We ran r2SCAN+U on KSbO3-type Bi3Cr3O11 (remark: the magnetic order is undecided) and found that its largest site-resolved magnetic moment is 1.80 μB, its saturation magnetization is 0.30 T and its magnitude of the spin polarization at the Fermi level is 100 %.
When BaCrSe3 in P-1 is calculated with r2SCAN+rVV10, the enthalpy of formation is -1.4 eV/atom.
When Li4Rh2PbAs in I-42d is calculated with PBE, the enthalpy of formation is -0.4 eV/atom.
When LiFePd2 in P4/mmm is calculated with r²SCAN, the ρ is 8.45 g/cm3, the E_coh per atom is 3.87 eV/atom and the density of states at the Fermi level is 0.57 per eV per atom.
We ran r²SCAN on UReCN in Pnma and found that its magnetization M is 0.5 Bohr magnetons per atom.
When double perovskite Ca2FeMoO6 is calculated with PBE, the theoretical band gap is 0.0 eV.
When Tm2Pt in Pnma is calculated with PBE, the V/N is 24 Å³/atom.
When ScFe2Co3 in P6/mmm (double counting: fixed, kelvin: 600) is calculated with PBEsol+DMFT at 600 K with a fixed double counting, paramagnetic, the DMFT bandgap E_g in the PM phase is 0.0 eV, the largest long-lived local moment along one axis in paramagnetic DMFT is 1.8 μB and the largest instantaneous local magnetic moment along one axis from DMFT is 2.35 μB.